[PET-OMAD-S (machine-learned potential)] In4B4P2Sb5As (Fmm2): energy of formation = 0.23 eV per atom
[PET-OMAD-S (machine-learned potential)] Cu2HgSiS2Se2 (Fmm2): energy of formation = -0.36 eV per atom
[r2SCAN meta-GGA] BaGaSnSb3 (P21/m): energy of formation = -0.41 eV per atom
[DFT-LDA] MoCr (Pm-3m) (remark: doubtful: it includes the strain energy of another functional's geometry): energy of formation = 0.08 eV per atom
[DFT (PBEsol)] TaMoRu5Co intermetallic (I4mm): energy of formation = -0.10 eV per atom
[WC] gallium indium nitride (GaIn2N3) (Cc) (remark: doubtful: it includes the strain energy of another functional's geometry): energy of formation = -0.14 eV per atom
[PET-OMat-S (machine-learned potential)] Ru4FeIr4 (I4/mmm): energy of formation = 0.00 eV per atom
[SevenNet-0+D3(BJ) (machine-learned potential)] indium gallium selenide (In3GaSe4) (Pm), nanosheet, 1-layer: energy of formation = -0.45 eV per atom